Simulation summary

## rutile SnO2 (space group P42/mnm), Co on Sn's site, charge -1, spin 2, about D2h symmetry, nucleus: Co with 6 O at 2.01 to 2.04 Å, part of the defect and with the most spin
r2SCAN on HSE06 geometries results
remark: transition-metal guests' couplings missed their lab check; the orbital term is left out, and may be large; in a test radical the isotropic part was over 25% off the all-electron value
A_iso(⁵⁹Co): -145 MHz
b(⁵⁹Co) (defined by A∥ = a + 2b): 41.5 MHz